DFT results

Formula  Case  Functional  Remark  Result
aqueous [Ti(NH2O)(OH)(H2O)4]²⁺  pentagonal bipyramidal, singlet, ligand bound by 1 O on N and 1 amine N; ligand, in any protonation state: hydroxylamine  ωB97M-V/SMD//B3LYP-D4 with 12 explicit outer waters  -  total intrinsic atomic orbital (IAO) charge on the outer waters 0.66 e
amorphous Si3N4 with 4.3×10¹⁴ cm⁻² NH2 and 4.3×10¹⁴ cm⁻² NH  reaction N-H* + Ru(EtCp)(dmpd) → N-Ru(dmpd)* + EtCpH (Ru(EtCp)(dmpd) = (2,4-dimethylpentadienyl)(ethylcyclopentadienyl)ruthenium), cell footprint 1.16 nm²  HSE06-D3(BJ)//r²SCAN+rVV10  r2SCAN+rVV10 missed its lab check on barriers; crowded by its periodic images; its edge-sharing tetrahedra may be unusually reactive; one patch of a glass that a learned potential made; the slab has a lower form  Ea from the adsorbed state 2.28 eV; transition-state energy relative to the separated reactants 1.19 eV
a Si dangling bond (backed by two N and one O) near the interface of Si2N2O on Si(001)  3.5 Å into the amorphous Si2N2O from interface 1, total charge 0, reaction: Si• + HCl → Si-Cl + H  LC-ωPBE + transition-state theory with a kT/h prefactor  one path at one site in one model; an end point may not be fully relaxed; more than one step, with one saddle converged; the products have a lower arrangement; not checked against measurements  log10 kr (s⁻¹, ZPE-corrected, T = 125 °C) 10.1; log10 kr (s⁻¹, ZPE-corrected, T = 400 °C) 11.5
single indium solute atom on a substitutional site 4.7 Å below the (111) surface of aluminum  -  rev-vdW-DF2  -  z(In) − z(top atoms of clean surface) -4.66 Å; displacement Δr of In from its nominal lattice site 0.04 Å; shortest d(In–Al) 2.91 Å; Bader effective charge of In -0.61 e; Δr_max (host atoms) 0.14 Å